- CsCl-type RuAl(110) / Si-terminated fluorite CoSi2(111) junction, listed from the bottom up, strained by up to 2.1%, each crystal's close-packed rows turned from the last one's by 9°: PBEsol + Landauer transport (remark: the same calculation in r2SCAN missed its lab check on sharp joins of pure metals; an idealized interface) area-specific resistance 1.70 fΩ m², ⟨R⟩ for electrons incident from the bottom RuAl 72.7 %, R̄ for electrons incident from the upper CoSi2 54.6 %, Landauer conductance per unit area 0.3744 ×10¹⁵ S/m²
- Σ9 (221)[1-10] symmetric tilt grain boundary in bcc Nb: r²SCAN + Landauer transport (remark: this method missed its lab check; may not be converged) area-specific resistance 0.539 fΩ m², ⟨R⟩, average electron reflection probability 50.2 %, Landauer conductance per unit area 0.9314 ×10¹⁵ S/m²